Simulation summary

We ran rev-vdW-DF2 on lead hafnate(11-20) surface (R-3, no. 148) (8.5 Å thin film) and found that its electron affinity is 2.9 eV. We ran mTASK on Cd4MgO5(100) surface (I-4, no. 82) (7.8 Å thin film) and found that its electron affinity is 4.0 eV. We ran SOGGA on an atomically thin sheet of Br6Cd2Sn (C2/m, no. 12) (2 ML) and found that its electron affinity is 3.9 eV. We ran LAK on AgScSe2(10-10) surface (P-3m1, no. 164) (6.7 Å thin film) and found that its electron affinity is 4.0 eV. We ran r²SCAN on Ba4BiOSb(100) surface (I4mm, no. 107) (5.2 Å thin film) and found that its electron affinity is 1.3 eV. We ran r²SCAN+rVV10 on the (010) surface of Cs2PbSn2Te4 (C2/m) (8.8 Å film) and found that its electron affinity is 3.5 eV. We ran BLYP+D3(BJ) on CaHSbZn(11-20) surface (R3m, no. 160) (6.4 Å thin film) and found that its electron affinity is 2.6 eV. When the (11-20) surface of Ga4NP2Sb (P3m1) (7.6 Å film) is calculated with HSE, the electron affinity is 3.8 eV.